According to DFT (r2SCAN), a (110) slab of MoBaO4 (I41/amd) (terminated by 2 O, with BaMo beneath) has a surface energy of 0.43 J/m².
According to r2SCAN+rVV10, the (001) surface of Mg(H2SO4)2(HSO4)2 (P21/c) (ending in O over H (out of HO2), 2 O (out of HO2), H (out of HO), O, half a plane of S, O (out of HO), O, H (out of HO2), 2 O (out of HO2) and Mg, from the bulk band edges) has an electron affinity of 2.30 eV.